| Crystal | Space group | Functional | Density of states at the Fermi level [per eV per atom] |
|---|---|---|---|
| ScZr14Ti | Amm2 | r2SCAN | 1.18 |
| Ni2PdBi4 | C2/m | r2SCAN | 0.44 |